| compound | space group | experiment | theory | E_coh (DMC) [eV/atom] |
|---|---|---|---|---|
| (BrOF2)(AsF6) | Pna21, No. 33 | - | diffusion Monte Carlo on cohesion (with LDA's fixed nodes) | 2.74 |
| SbSiSe | C2/m, No. 12 | - | diffusion Monte Carlo on cohesion (with LDA's fixed nodes) | 3.44 |
| NaCl-type calcium monotelluride | - | cohesive energy 662 kJ/mol (heats of formation) | diffusion Monte Carlo on cohesion (with LDA's fixed nodes) | 4.07 |
| β-zirconium nitride iodide | - | - | diffusion Monte Carlo on cohesion (with LDA's fixed nodes) | 5.712 |
| NaCaAsO4 | Pnma | - | diffusion Monte Carlo on cohesion (with LDA's fixed nodes) | 4.77 |
| Al2Se3 (dialuminum triselenide) | Cc, No. 9 | Al2Se3 (phase not stated): cohesive energy 3.93 eV per atom (heats of formation) | diffusion Monte Carlo on cohesion (with LDA's fixed nodes) | 4.02 |
| SbSiTe3 | R-3, No. 148 | - | diffusion Monte Carlo on cohesion (with LDA's fixed nodes) | 3.01 |
| C4N4S3 | Pbcn, No. 60 | - | diffusion Monte Carlo on cohesion (with LDA's fixed nodes) | 4.69 |
| BaSiTeO6 | P312, No. 149 | - | diffusion Monte Carlo on cohesion (with LDA's fixed nodes) | 5.10 |
| HAsO3 | P21/c | - | diffusion Monte Carlo on cohesion (with LDA's fixed nodes) | 3.965 |
| ZrSi2O6 | C2/c, No. 15 | - | diffusion Monte Carlo on cohesion (with LDA's fixed nodes) | 6.864 |
| benitoite-type barium zirconium trisilicate | - | - | diffusion Monte Carlo on cohesion (with LDA's fixed nodes) | 6.652 |
| Rb2S | Pnma | Rb2S (Fm-3m): cohesive energy 2.75 eV per atom (heats of formation) | diffusion Monte Carlo on cohesion (with LDA's fixed nodes) | 2.77 |
| LiCl·H2O | Cmcm, No. 63 | - | diffusion Monte Carlo on cohesion (with LDA's fixed nodes) | 3.62 |
| Cs2ZrF6 | P-3m1 | - | diffusion Monte Carlo on cohesion (with LDA's fixed nodes) | 5.076 |
| RbSrBO3 | P213, No. 198 | - | diffusion Monte Carlo on cohesion (with LDA's fixed nodes) | 5.516 |
| SiAs4Se8 | F-43m | - | diffusion Monte Carlo on cohesion (with LDA's fixed nodes) | 2.91 |
| hexagonal antiperovskite Ba3SbN | - | - | diffusion Monte Carlo on cohesion (with LDA's fixed nodes) | 3.64 |
| chalcopyrite magnesium silicon arsenide | I-42d, No. 122 | - | diffusion Monte Carlo on cohesion (with LDA's fixed nodes) | 3.43 |
| β-tricalcium dinitride | - | - | diffusion Monte Carlo on cohesion (with LDA's fixed nodes) | 3.90 |
| BeAl2SiN4 | Pmn21, No. 31 | - | diffusion Monte Carlo on cohesion (with LDA's fixed nodes) | 5.842 |
| cubic magnesium fluorozirconate | - | - | diffusion Monte Carlo on cohesion (with LDA's fixed nodes) | 5.541 |
| α-aluminium oxide | R-3c, No. 167 | cohesive energy 731 kcal/mol (corundum) | diffusion Monte Carlo on cohesion (with LDA's fixed nodes) | 6.46 |
| Ba4AsBr5 | Immm, No. 71 | - | diffusion Monte Carlo on cohesion (with LDA's fixed nodes) | 4.06 |
| Ca3AlSb3 | Pnma | - | diffusion Monte Carlo on cohesion (with LDA's fixed nodes) | 3.36 |
| cesium telluride Cs2Te2 | Pbam, No. 55 | - | diffusion Monte Carlo on cohesion (with LDA's fixed nodes) | 2.76 |
| B6As | R-3m | - | diffusion Monte Carlo on cohesion (with LDA's fixed nodes) | 5.82 |
| SrCaMgP2 | Cmc21 | - | diffusion Monte Carlo on cohesion (with LDA's fixed nodes) | 3.60 |
| ilmenite NaSbO3 | R-3 | - | diffusion Monte Carlo on cohesion (with LDA's fixed nodes) | 4.29 |
| MgB2C2 | Cmce, No. 64 | - | diffusion Monte Carlo on cohesion (with LDA's fixed nodes) | 5.988 |
| SiP4Se8 | F-43m, No. 216 | - | diffusion Monte Carlo on cohesion (with LDA's fixed nodes) | 2.88 |
| okayamalite (Ca2SiB2O7) | - | - | diffusion Monte Carlo on cohesion (with LDA's fixed nodes) | 6.46 |